{"formula": "Ta impurity at the Σ5 (310)[001] symmetric tilt grain boundary in face-centered cubic Cu", "case": "Cu substitutional site, 2.7 Å off the boundary plane, 1 solute/0.81 nm²", "xc": "r2SCAN meta-GGA", "remark": "this method missed its lab check", "solute segregation energy, referenced to a substitutional site in bulk Cu (negative values favour segregation) [eV]": -0.26}
{"formula": "Mg at the coincidence heterointerface of Cu(111) on Si-terminated 3C-SiC(111)", "case": "solute in place of Cu, 1.0 Å away from the interface plane, areal density one solute per 0.72 nm², 13:9 cell matching, rotation angle 13.9°, SiC in-plane strains of -1.4% and -1.4%", "xc": "r2SCAN meta-GGA", "remark": "not checked against measurements; an idealized interface, with no sites tried inside the SiC", "solute segregation energy, referenced to a substitutional site in bulk Cu (negative values favour segregation) [eV]": -0.27}